Calculated properties

## W at the Σ9 symmetric tilt grain boundary with [1-10] tilt axis and (221) habit plane in fcc Cu, substituting for Cu 2.2 Å from the boundary plane, one solute atom per 0.77 nm²
r2SCAN results
remark: this method missed its lab check
segregation energy from a substitutional site in bulk Cu (negative if bound): -0.03 eV